Computed values

At the r2SCAN with HSE06 band edges level, Mg on Al's site in CuAl3As2Se2 (P-4m2) (site 2f at 0.5 0.5 0.25) shows a transition level ε(0/1-) measured from the VBM of 0.14 eV and a transition level ε(0/1-) measured down from the CBM of 1.89 eV. According to r2SCAN with HSE06 band edges, H_i in orthorhombic GaCdON (Pca21, no. 29) has a transition level ε(1+/0) measured from the VBM of 1.63 eV and a transition level ε(1+/0) measured down from the CBM of 0.02 eV. According to HSE, V_Zn in orthorhombic ordered Hg0.25Zn0.75Te (Pmn21, no. 31) (2a (0, 0.83, 0.5)) (remark: further charges may be stable) has a transition level ε(0/2-) measured from the VBM of 0.49 eV and a transition level ε(0/2-) measured down from the CBM of 1.16 eV. At the r2SCAN with HSE06 band edges level, N_Se in monoclinic CdCu2SiSe3S (Cm, no. 8) (Wyckoff 4b, (x, y, z) = (0.13, 0.22, 0.75)) (remark: further charges may be stable) shows a transition level ε(0/1-) measured from the VBM of 0.43 eV and a transition level ε(0/1-) measured down from the CBM of 1.24 eV.